DFT results

Cu$_{2}$InFeSe$_{4}$ (100) surface (space group I-42m), 8.5 Å thick film by DFT (r2SCAN) => surface energy 0.7 J/m2
tin(II) sulfide (110) surface (space group P4/nmm), 8.8 Å thick film by hybrid DFT (HSE06) (remark: doubtful: it includes the strain energy of another functional's geometry) => surface energy 0.2 J/m2
ScAgSn (10-10) surface (space group P6$_{3}$mc), 3.9 Å thick film by hybrid DFT (HSE06) (remark: doubtful: it includes the strain energy of another functional's geometry) => surface energy 1.2 J/m2
ScInMnSe3 (space group Cmcm), (110) surface, 7.4 Å film by hybrid DFT (HSE06) (remark: not the ground state; doubtful: it includes the strain energy of another functional's geometry) => surface energy 0.4 J/m2